HSE06 hybrid DFT predicts that orthorhombic AuAgRhSc in Pmmm (remark: doubtful: it includes the strain energy of another functional's geometry) has a formation energy of -0.65 eV per atom.
r2SCAN meta-GGA predicts that tetragonal CdRb₃H₅ in I4/mcm ((001) plane strained biaxially by +0.8%) has a static dielectric constant of 8.4.
r2SCAN meta-GGA predicts that HfTi3Ge2 in Fmm2 has a mean distance from Ti to its 15 nearest neighbours of 3.073 Å.
Experiment gives GeBi2Te4 (R-3m) a band gap of 0.19 eV (trigonal). HSE06 hybrid DFT gives rhombohedral GeBi₂Te₄ in R3̄m a calculated band gap of 1.03 eV.